Computed values

formula & space group & system & expt. & functional & remark & B$_0$ [GPa] \\
\hline
ZrTlAl2 & P4/mmm & - & - & PBEsol & - & 93 \\
TiMnPdCd & Pmmm, No. 47 & - & - & PET-OMat-S (machine-learned potential) & doubtful: it relaxed to a cell whose proportions differ from the given one's by over 8% & 88 \\
Fe5Ge7 & I4mm & - & - & MACE-MPA-0 (machine-learned potential) & - & 95 \\
TaPt$_6$Sn & P4/mmm, No. 123 & same cell size and shape as TaPt$_6$Ga & - & PBEsol & - & 313 \\
NiHgC$_6$N$_6$ & Fm$\bar{3}$m, No. 225 & - & - & HSE06 & - & 47 \\
Ca5Ag4Al & P4/mmm & - & - & PET-OMAD-S (machine-learned potential) & - & 40 \\
ordered W$_{0.5}$Mo$_{0.5}$Ni & P4/mmm, No. 123 & same cell size and shape as WMoRu$_2$ & - & PBEsol & - & 153 \\
PbSb$_2$O$_6$ & Pmma, No. 51 & - & - & MACE-MPA-0 (machine-learned potential) & - & 93 \\
Ti$_4$Mo$_3$ & Cm, No. 8 & - & - & EAM (force field) & - & 156 \\
Co$_2$IrPd & P2$_1$/m, No. 11 & - & - & PET-OMat-S (machine-learned potential) & - & 201 \\
GaAlPSb & P2/m, No. 10 & - & - & PET-OMAD-S (machine-learned potential) & - & 54 \\
MnFe2 & Fmmm & - & - & MEAM (force field) & - & 162 \\
Na$_2$LiBi$_3$ZrS$_8$ & C2/m, No. 12 & - & - & PET-OMat-S (machine-learned potential) & - & 37 \\
MgCdBe$_2$Te$_4$ & P3m1, No. 156 & - & - & r2SCAN & - & 46 \\
Sr$_2$HfPbO$_6$ & R3, No. 146 & - & - & SevenNet-0 (machine-learned potential) & - & 119 \\
ordered Ti$_2$In$_{0.5}$Ga$_{0.5}$ & C2/m, No. 12 & - & - & SevenNet-0 (machine-learned potential) & doubtful: it relaxed to a cell whose proportions differ from the given one's by over 8% & 103 \\
Mn$_7$Ru & Im$\bar{3}$m, No. 229 & - & - & r2SCAN & doubtful & 112 \\
Cr$_4$MgGa & P4/nmm, No. 129 & - & - & r2SCAN & not the ground state; doubtful: the cells may be in different spin or electronic states, so their differences needn't come from the stated change & 106 \\
Sr2ZrIrO6 & C2/m, #12 & - & - & PBEsol & - & 179 \\
Cs2VBr4I2 & I4/mmm & - & - & SevenNet-l3i5 (machine-learned potential) & - & 7 \\
BaIrGe & P4/nmm, No. 129 & - & - & PET-MAD-S 1.6 (machine-learned potential) & - & 32 \\
A15 Nb & - & - & Nb (Im-3m): bulk modulus 171 GPa (isothermal, diamond anvil cell XRD) & r2SCAN & - & 171 \\
NiAs-type TiS & - & - & - & PBEsol & - & 155 \\
Lu$_6$Te$_2$S & C2/m, No. 12 & - & - & PET-MAD-S 1.6 (machine-learned potential) & - & 61 \\
Pt$_5$Mn & P4/mmm, No. 123 & - & - & r2SCAN & not the ground state & 234 \\
HgMgSeTe & Pmn2$_1$, No. 31 & - & - & r2SCAN & - & 43 \\
Ca$_3$NiN$_3$ & Cmcm, No. 63 & - & - & SevenNet-l3i5 (machine-learned potential) & - & 70 \\
Ta3V7FeAl & P3m1 & - & - & SevenNet-0 (machine-learned potential) & - & 212 \\
Cr$_3$W$_6$Re$_2$ & C2/m, No. 12 & - & - & PET-OMat-S (machine-learned potential) & - & 274 \\
Ti$_3$Ni$_5$ & Cmmm, No. 65 & - & - & MACE-MPA-0 (machine-learned potential) & doubtful: it relaxed to a cell whose proportions differ from the given one's by over 8% & 152 \\
VNb2WSe8 & Pmm2 & - & - & r2SCAN+D3(BJ) & - & 47 \\
Sc$_5$Ag$_4$Al & P4/mmm, No. 123 & - & - & PET-OMat-S (machine-learned potential) & - & 78 \\